First-principles data

Within ωB97M-V/SMD//B3LYP-D4, the second transition state in the aqueous cleavage of the Si-N bond of SiCl(OH)2-NHSiH3 (a cluster model of nitride with leftover Cl) by acid hydrolysis with H3O⁺ (3 further explicit waters, etchant at 1 mol/L, associative path; at this point: H transfer) is found to have a Wiberg bond index of the Si–N bond to the leaving group of 0.44, an IAO net charge q(Si) of the central atom of 1.71 e and a net atomic charge of the leaving N from IAO population analysis of -0.93 e.
Mo(CO)6 adsorbed on a full inhibitor layer of methanesulfonic acid (bound by MeSO3H + NH2* → CH3SO3* + NH3; 3.4 per nm²) on a-Si3N4 surface bearing 4.3 NH2 groups and 4.3 NH groups per nm² (1.16 nm² cell) was studied in optB88-vdW//r2SCAN+rVV10 (remark: not checked against measurements; one patch of a glass that a learned potential made; the slab has a lower form), where its energy change on adsorption of the intact molecule (negative if bound) equals -0.79 eV.
V_O defect in amorphous Ga-Zn oxide, Ga/Zn = 5/1 (174-atom sample no. 1) was studied in HSE06 hybrid DFT (remark: a learned potential made the glass; not checked against measurements; corrected for the glass's own relaxation; a lower path may be missing), where its activation energy for long-range migration out of the deepest trap site, charge +2 equals 1.96 eV.
A Zn atom (bonded to 5 O; 3.83 Å from the defect) at an O vacancy (charge 0; the missing O was bonded to 1 In, 1 Ga and 2 Zn; nearest metals In at 1.5 Å, Ga at 1.8 Å, Zn at 2.2 Å, Zn at 2.7 Å and Ga at 3.5 Å) in amorphous InGaZnO4 (cooled at 3 K/ps) was studied in r2SCAN meta-GGA (remark: not checked against measurements; a learned potential made the glass; includes a lasting rearrangement of the glass; with the core hole its sign may differ), where its Zn 1s binding energy shift without final-state effects, relative to the Zn average in the defect-free film equals 0.07 eV and its initial-state contribution to the Zn 1s binding energy shift, referenced to the same atom with no defect present equals 0.08 eV.
Within rev-vdW-DF2, the Si-terminated MoSi2(10-11) slab (hexagonal bulk structure) with Si2Cl6 adsorbed (remark: this method missed its lab check) is found to have a surface binding energy of the adsorbate, Eb (negative if bound) of -0.55 eV and an E_f [HCl(g)/SiH4(g)/H2(g) reference] of -5.30 eV.
electron-impact cracking of Ti(NH2)4 gas to Ti(NH2)3⁺ + NH2 + 2e⁻ was studied in r2SCAN-D4//ωB97X-D3(BJ) (remark: not checked against measurements), where its 0 K thermochemical limit for the reaction equals 9.84 eV.
Within optB88-vdW//PBE0-D3(BJ), the gas-phase reaction BH2OH → BHOH + H (remark: not checked against measurements) is found to have a molar reaction enthalpy at 298 K of 425.7 kJ/mol.
A Zn atom (bonded to 4 O at 1.92 to 1.98 Å) in amorphous 2:1:3 indium-gallium-zinc oxide (defect-free, quenched sample 2) was studied in LAK on r2SCAN geometries (remark: such values missed their lab check; a learned potential made the glass), where its ⁶⁷Zn C_Q equals -11.5 MHz.
the gas-phase dissociative electron attachment e⁻ + MoCl4(NMe2) → MoCl4⁻ + NMe2 was studied in ωB97M-V//ωB97X-D3(BJ) (remark: not checked against measurements; far from the other functionals), where its 0 K thermochemical limit for the reaction equals -1.29 eV.
The reaction Si-O + H2 → Si-H + H-O of one molecule with one Si-O bond in SiCO glass without hydrogen (carbon content 9 at.%, represented by Si42C10O64) (lowest found in a search over such bonds) was studied in r2SCAN on r2SCAN+rVV10 geometries (remark: barely checked against measurements; the glass is a bond-switching model; probably about 0.2 eV too low, to judge by coupled cluster on molecules), where its energy of the activated complex relative to the free gas and the bare glass equals 1.54 eV.
Arsenic vacancies in zinc-blende indium(III) arsenide (charge +3, no free-carrier scattering, 1e20 defects/cm³, 300 K, relaxation-time approximation) was studied in HSE06 (partly with r2SCAN force constants) + T-matrix and Boltzmann transport (remark: the same calculation in r2SCAN missed its lab check on dopants that give free carriers; the defect's scattering is probably a little low; a lower structure may have been missed; this charge state may not be the stable one), where its phonon frequency at 50% cumulative lattice thermal conductivity equals 0.74 THz and its phonon mean free path Λ corresponding to a normalized cumulative thermal conductivity of 50% equals 300 nm.
Within PBE0-D3(BJ)/SMD//B3LYP-D4 with 12 explicit outer waters, the aqueous equilibrium [In(NH3)(H2O)5]³⁺ ⇌ [In(NH3)(OH)(H2O)4]²⁺ + H⁺ (remark: the same calculation in ωB97M-V/SMD missed its lab check; the method's mean absolute error on like measurements is 2.2 log units) is found to have a −log₁₀ Ka (T = 25 °C) of 1.8.
N2H4* → NH2NH* + H* on ethylbenzene-precovered Ru(0001) (1.3 molecules/nm²) (1.59 nm² cell, PhEt: ethylbenzene) was studied in optB88-vdW//rev-vdW-DF2 (remark: the same calculation in rev-vdW-DF2 missed its lab check on clean surfaces' barriers; the clean surface's cell may differ in width), where its change in transition-state energy from the clean surface, with both energies relative to the gas equals 0.36 eV.
Within rev-vdW-DF2//r2SCAN+rVV10, the reaction Ga-O-H* + Hf(NMe2)4 → Ga-O-Hf(NMe2)3* + HNMe2 (next cycle's ligand exchange; following O-H* + GaMe3 → O-GaMe2* + CH4 and then O-GaMe2* + H2O → O-GaMe(OH)* + CH4 and then O-GaMe(OH)* + H2O → O-Ga(OH)2* + CH4; the grafted Ga is bonded to one O and one OH of the surface) on low-cristobalite SiO2(101) with 4.9 single silanol groups per square nanometre (1.63 nm² cell) (remark: not checked against measurements; other bonds change too) is found to have a reaction energy after desorption of the gaseous product, relative to the separated reactants of -1.17 eV, an energy of the adsorbed products relative to the separated reactants, before desorption of -2.73 eV and a desorption energy of the volatile product of 1.57 eV.
Within r2SCAN with semicore states, a Ga atom (bonded to 5 O at 1.90 to 1.97 Å) in amorphous 10:1:1 indium-gallium-zinc oxide (defect-free, quenched sample 3) (remark: such values missed their lab check; a learned potential made the glass) is found to have a ⁷¹Ga quadrupole coupling C_Q (eQV_zz/h) of 16.0 MHz.
Within rev-vdW-DF2 on r2SCAN+rVV10 geometries, one Kr atom in hydrogenated a-SiCN containing 21 atom % H (Si46N32C26H28 supercell) (at one cell's lowest site, centred 1.69 Å from the nearest atom of the undisturbed glass, closest contact Kr to H 2.55 Å) (remark: not checked against measurements; the glass is a bond-switching model; bonds of the glass change; counted from a lower form of the glass) is found to have a solution energy (relative to the free gas, negative if bound) of -0.22 eV.